First-principles data

At the transition-state theory on optB88-vdW//r²SCAN+rVV10 level, the reaction O-H* + Ru(EtCp)2 → O-Ru(EtCp)* + EtCpH (Ru(EtCp)2 = bis(ethylcyclopentadienyl)ruthenium) at a full inhibitor layer of benzotriazole (bound by benzotriazole + OH* → C6H4N3* + H2O; 2.1 per nm²) on OH-terminated amorphous SiO2 (4.1 OH nm⁻²) (1.45 nm² cell, gas at 10 Pa) (remark: not checked against measurements; one patch of a glass that a learned potential made; the separated products may be too high; the slab has a lower form; with estimated vibrations) shows a log10(k_des/s⁻¹) of the gaseous product at 250 °C of 9.6. According to transition-state theory on r²SCAN+rVV10, HfCl4 adsorbed on a full inhibitor layer of FC6H4NH2 (bound by FC6H4NH2 + OH* → C6H5NF* + H2O; 3.3 per nm²), less one molecule per cell, on OH-terminated amorphous HfO2 (6.7 OH nm⁻²) (1.19 nm² cell) (remark: not checked against measurements; one patch of a glass that a learned potential made; with estimated vibrations) has an Arrhenius E_a for molecular desorption at 250 °C of 2.73 eV, a log10 of the pre-exponential for desorption of the adsorbed molecule without reaction, in s⁻¹, at 250 °C of 18.2, a log10 k_des (k_des in s⁻¹) for desorption of the intact molecule at 150 °C of -14.3, a log10 k_des (k_des in s⁻¹) for desorption of the intact molecule at 250 °C of -8.1 and a log10 k_des (k_des in s⁻¹) for desorption of the intact molecule at 350 °C of -3.9.